Calculated properties

r²SCAN gives Sr₂PtAg₂ in Cmcm, no. 63 a C_abs/V of a small sphere in water (400–700 nm) of 26 μm²/μm³ and a C_abs/V of a small sphere in water (700–1350 nm) of 9.8 μm²/μm³.

r²SCAN gives MgAg₃Al₂ in P4/mmm, no. 123 a calculated band-gap energy of 0.0 eV.

r2SCAN+rVV10 gives CsCmPo₂ in R-3m, no. 166 a formation enthalpy of -1.3 eV per atom.

r²SCAN gives La₂Pd₂GeP in P-6m2, no. 187 a shortest Pd–Ge bond length of 2.49 Å, a shortest Pd–P bond length of 2.49 Å and a shortest La–Pd bond length of 3.20 Å.

r²SCAN gives ZrCrFe in C2/m, no. 12 a per-atom electron population of the occupied Zr(4d) states of 3.2, a mean energy of the filled zirconium 4d states measured from the Fermi level of -1.99 eV, a per-atom electron population of the occupied Cr(3d) states of 5.1, a mean energy of the filled chromium 3d states measured from the Fermi level of -2.12 eV, a per-atom electron population of the occupied Fe(3d) states of 6.7 and a mean energy of the filled iron 3d states measured from the Fermi level of -2.66 eV.

r2SCAN+rVV10 predicts that K₂Na₃At₅ in C2/m, no. 12 has a formation enthalpy of -1.3 eV per atom.

r2SCAN+rVV10 gives Hg₄CdSe₅ in P3m1, no. 156 a N(EF) of 0.005 per eV per atom.

r2SCAN+rVV10 predicts that Mn₂B₂C₁₀O₁₁Br₂ in C2/c, no. 15 has a shortest C–O bond length of 1.14 Å, a shortest B–O bond length of 1.34 Å, a shortest Mn–C bond length of 1.83 Å and a shortest B–Br bond length of 1.98 Å.

r2SCAN+U gives NH₄CuCl₃ in P-4m2, no. 115 an ωp of 2.23 eV, a root mean square (RMS) electron velocity on the Fermi surface of 4.41 ×10⁵ m/s, a resistivity–mean free path product (ρλ) of 45.5 ×10⁻¹⁶ Ω m², a minimum plasma frequency of 0.31 eV, a maximum plasma energy ħω_p of 2.72 eV and a product of resistivity and electron mean free path along the most favourable axis of 30.6 ×10⁻¹⁶ Ω m².

r2SCAN+rVV10 predicts that Cs3Ho3PuS8 in R-3m has a formation enthalpy of -2.1 eV per atom.

r2SCAN+rVV10 gives Ce4GePo3 in I4/mmm (remark: One compound that might be among its lowest competing phases, Ce10Po19 (structure by analogy, space group P4_2/n, with 58 atoms in its primitive cell), went uncalculated, so the energy above the hull may be too low) an energy above the ground-state hull of 48 meV per atom.

r²SCAN predicts that Rb₃K₂IrO₆ in C2/m, no. 12 has a N(EF) of 0.59 per eV per atom.

r2SCAN+rVV10 gives γ-Sr₂GeSe₄ a C44 of 18.9 GPa, a C55 of 16.7 GPa and a C66 of 17.6 GPa.

r²SCAN gives HoMoO₄Br in P-1, no. 2 an effective mass of electrons of 1.90 m0.

r²SCAN predicts that RhTi₂Te₄ in C2/m, no. 12 has a calculated band-gap energy of 0.0 eV.

r2SCAN+rVV10 gives FrYbCdTe₃ in Cmcm, no. 63 a per-atom electron population of the occupied Yb(5d) states of 2.0, a per-atom electron population of the occupied Yb(4f) states of 13.5, a mean energy of the filled ytterbium 4f states measured from the Fermi level of -1.20 eV, a per-atom electron population of the occupied Cd(4d) states of 10, a mean energy of the filled cadmium 4d states measured from the Fermi level of -8.35 eV and a per-atom electron population of the occupied Te(5s) states of 1.7.